{"compound": "ordered WTiSi1.5Ge0.5", "space_group": "Pmm2", "system": "+1% equibiaxial strain in (010)", "method": "revPBE", "average volume per atom [Å^3/atom]": 15.5}
{"compound": "Ir2 Pt1 Ru1 Si4", "space_group": "Pm", "method": "DFT (LDA)", "average volume per atom [Å^3/atom]": 13.8}